First-principles data

[ωB97M-V/C-PCM//B3LYP-D4] the aqueous cleavage of the Si-O bond of Si(OH)2-O in the ring Si(OH)2O(SiH2O)4 (a cluster model of SiO2) by H3PO4 with H3O⁺, 3 further explicit waters, etchant at 1 mol/L, its parts already together, associative path (remark: this method missed its lab check): ΔGRC relative to isolated reactants (T = 25 °C) = 33.0 kJ mol⁻¹, G_rel of the 1st TS (forming Si–O bond, 25 °C, zero at separated reactants) = 72.6 kJ mol⁻¹, ΔG of the first intermediate (adduct) vs. separated reactants at 25 °C = 59.1 kJ mol⁻¹, Gibbs free energy of the second transition state (H transfer) relative to the separated reactants at 25 °C = 74.1 kJ mol⁻¹, G_rel of intermediate 2 (adduct, 25 °C, reference: reactants at infinite separation) = 68.3 kJ mol⁻¹, Gibbs energy ΔG of the post-reactive complex relative to the reactants at infinite separation (25 °C) = 44.3 kJ mol⁻¹